Calculated properties

Q: What does B3LYP-D4/C-PCM give for the 2nd Si-N scission intermediate (Si nitride model cluster: Si(NH2)3-NHSi(OH)3, etchant: HF, solvent: water) (3 further explicit waters, etchant at 1 mol/L, associative path; at this point: adduct)?
A: The length of the Si–N bond to the leaving group is 1.885 Å, the interatomic distance between Si and F in the new bond is 1.700 Å and the new bond–leaving group bond angle is 89 degrees.

Task: estimate the B3LYP-D4/C-PCM result for the first transition state in the aqueous cleavage of the Si-N bond of Si(NHSiH3)2F-NHSiH3 (a cluster model of silicon nitride) by HF2⁻ with NH4⁺ (3 further explicit waters, etchant at 1 mol/L, its parts already together, associative path; at this point: Si-F forms).
Answer: length of the Si–N bond to the leaving group 1.713 Å, absolute value of the imaginary frequency 75 cm-1, forming Si–F bond distance 2.354 Å and angle between the incoming and leaving groups at the reaction center 86 degrees

Q: What does B3LYP-D4/C-PCM give for the fourth intermediate in the aqueous cleavage of the Si-N bond of Si(NH2)2F-NHSiH3 (a cluster model of silicon nitride) by water (6 further explicit waters, in pure water, associative path; at this point: adduct)?
A: The length of the Si–N bond to the leaving group is 1.973 Å, the interatomic distance between Si and O in the new bond is 1.638 Å and the new bond–leaving group bond angle is 89 degrees.

Q: What does B3LYP-D4/C-PCM give for the fourth intermediate in the aqueous cleavage of the Si-N bond of Si(NH2)3-N(SiH3)2 (a cluster model of silicon nitride) by HF (3 further explicit waters, etchant at 1 mol/L, associative path; at this point: adduct)?
A: The length of the Si–N bond to the leaving group is 2.103 Å.

Task: estimate the B3LYP-D4/C-PCM result for the second transition state in the aqueous cleavage of the Si-N bond of Si(NH2)3-NHSi(NH2)3 (a cluster model of silicon nitride) by acid hydrolysis with H3O⁺ (3 further explicit waters, etchant at 1 mol/L, associative path; at this point: H transfer).
Answer: length of the Si–N bond to the leaving group 1.759 Å and absolute value of the imaginary frequency 752 cm-1

Q: What does B3LYP-D4/C-PCM give for TS3 for H3PO4-assisted Si–N hydrolysis of Si(NH2)(OH)2-NHSiH3 (Si3N4 cluster model) in water (3 further explicit waters, etchant at 1 mol/L, associative path; at this point: H transfer)?
A: The length of the Si–N bond to the leaving group is 1.804 Å and the absolute value of the imaginary frequency is 886 cm-1.

Q: What does B3LYP-D4/C-PCM give for the second intermediate in the aqueous cleavage of the Si-N bond of Si(NH2)(OH)2-N(SiH3)2 (a cluster model of silicon nitride) by HF with H3O⁺ (3 further explicit waters, etchant at 1 mol/L, its parts already together, associative path; at this point: adduct)?
A: The length of the Si–N bond to the leaving group is 1.979 Å, the interatomic distance between Si and F in the new bond is 1.641 Å and the new bond–leaving group bond angle is 87 degrees.

Q: What does B3LYP-D4/C-PCM give for the sixth transition state in the aqueous cleavage of the Si-N bond of Si(NH2)3-NHSiH3 (a cluster model of silicon nitride) by water (helped by H3PO4) (3 further explicit waters, etchant at 1 mol/L, associative path; at this point: Si-N breaks)?
A: The length of the Si–N bond to the leaving group is 2.662 Å and the absolute value of the imaginary frequency is 116 cm-1.

Q: What does B3LYP-D4/C-PCM give for the third intermediate in the aqueous cleavage of the Si-N bond of Si(NH2)2(OH)-NHSiH3 (a cluster model of silicon nitride) by HF with acetic acid (3 further explicit waters, etchant at 1 mol/L, its parts already together, associative path; at this point: adduct)?
A: The length of the Si–N bond to the leaving group is 1.775 Å, the interatomic distance between Si and F in the new bond is 1.725 Å and the new bond–leaving group bond angle is 90 degrees.

Task: estimate the B3LYP-D4/C-PCM result for the fifth transition state in the aqueous cleavage of the Si-N bond of Si(NH2)2F-N(SiH3)2 (a cluster model of silicon nitride) by acid hydrolysis with H3O⁺ (3 further explicit waters, etchant at 1 mol/L, associative path; at this point: 3 H transfers).
Answer: length of the Si–N bond to the leaving group 1.889 Å and absolute value of the imaginary frequency 392 cm-1

Q: What does B3LYP-D4/C-PCM give for TS3 for H3PO4-assisted Si–N hydrolysis of Si(OH)3-NH2 (Si3N4 cluster model) in water (3 further explicit waters, etchant at 1 mol/L, associative path; at this point: Si-N breaks)?
A: The length of the Si–N bond to the leaving group is 2.507 Å and the absolute value of the imaginary frequency is 112 cm-1.

Q: What does B3LYP-D4/C-PCM give for the first intermediate in the aqueous cleavage of the Si-N bond of Si(NH2)2F-NHSiH3 (a cluster model of silicon nitride) by HF with H3PO4 (3 further explicit waters, etchant at 1 mol/L, its parts already together, associative path; at this point: adduct)?
A: The length of the Si–N bond to the leaving group is 1.714 Å.

Q: What does B3LYP-D4/C-PCM give for the first transition state in the aqueous cleavage of the Si-N bond of Si(OH)3-NH2 (a cluster model of silicon nitride) by acid hydrolysis with H3O⁺ (4 further explicit waters, etchant at 1 mol/L, associative path; at this point: Si-O forms)?
A: The length of the Si–N bond to the leaving group is 1.863 Å, the absolute value of the imaginary frequency is 60 cm-1, the forming Si–O bond distance is 2.433 Å and the angle between the incoming and leaving groups at the reaction center is 173 degrees.

Q: What does ωB97X-D3(BJ) give for gaseous Si(NH2)(OMe)3⁺ (doublet, cation of: aminotrimethoxysilane)?
A: The distance between Si and N is 1.840 Å, the shortest distance from the central silicon atom to a ligand oxygen atom is 1.589 Å, the largest Si–O separation between centre and ligand is 1.597 Å, the smallest N–Si–O bond angle is 99 degrees, the widest N–Si–O angle is 105 degrees and the smallest angle between two Si–O bonds at the same Si atom is 114 degrees.

Q: What does B3LYP-D4/C-PCM give for the fifth intermediate in the aqueous cleavage of the Si-N bond of Si(NHSiH3)2F-NHSiH3 (a cluster model of silicon nitride) by HF with HCl (3 further explicit waters, etchant at 1 mol/L, its parts already together, associative path; at this point: adduct)?
A: The length of the Si–N bond to the leaving group is 1.954 Å, the interatomic distance between Si and O in the new bond is 1.716 Å and the new bond–leaving group bond angle is 91 degrees.

Q: What does B3LYP-D4/C-PCM give for the fourth transition state in the aqueous cleavage of the Si-N bond of SiF3-N(SiH3)2 (a cluster model of silicon nitride) by water (helped by H2PO4⁻) (3 further explicit waters, etchant at 1 mol/L, associative path; at this point: H transfer)?
A: The length of the Si–N bond to the leaving group is 1.820 Å and the absolute value of the imaginary frequency is 920 cm-1.